Within HSE06 hybrid DFT, RbCdBiI6 [P312, trigonal] is found to have a volume per atom of 48.9 A^3/atom.
AgInTe2O8 [C2/m, monoclinic] (fixed AgInSe2O8 cell) was studied in r2SCAN meta-GGA, where its calculated band gap Eg equals 0.35 eV.
MoCu [P4/mmm, tetragonal] (fixed MoIr cell) was studied in HSE06 hybrid DFT, where its density of states within about 0.2 eV of the Fermi energy equals 0.540 states/eV per atom and its average vF equals 6.881 10⁵ m/s.
Within r2SCAN+D4, zincblende AlAs ((111) biaxial strain, ε = +1%) is found to have a strain-induced change in total energy of 2.437 meV per atom and a ⟨σ∥⟩ (tension positive) of 1.698 GPa.
Within PET-OMat-S+D3(BJ) (machine-learned potential), InAl2Ga4P4Sb3 [Cm, monoclinic] is found to have a volume per atom of 24.2 A^3/atom.
PtNiGe2 [Pmc2_1, orthorhombic] was studied in r2SCAN+rVV10, where its volume per atom equals 14.7 A^3/atom.
ZrAgZn4 [F-43m, cubic] was studied in MACE-MPA-0 (machine-learned potential), where its lowest zone-centre optic mode frequency (negative when imaginary) equals 49.32 1/cm.
Within rMS-RPBEl, NbAuPd [Cmme, orthorhombic] is found to have a density of states within about 0.2 eV of the Fermi energy of 0.671 states/eV per atom.
When MoSe2 (P63/mmc) is measured, the band gap is 1.1 eV (n-type). Within WC, MoSe2 [Pnnm, orthorhombic] is found to have a calculated band gap Eg of 0.00 eV.
Within r2SCAN meta-GGA, Hf2CN4 [P-3m1, trigonal] is found to have a volume per atom of 12.2 A^3/atom.
MgIn2Se4 [P-42m] was studied in HSE06 hybrid DFT, where its calculated Eg (direct) equals 2.042 eV.
In2AlGaSe4 [C2, monoclinic] was studied in PET-MAD-S 1.6 (machine-learned potential), where its volume per atom equals 28.2 A^3/atom.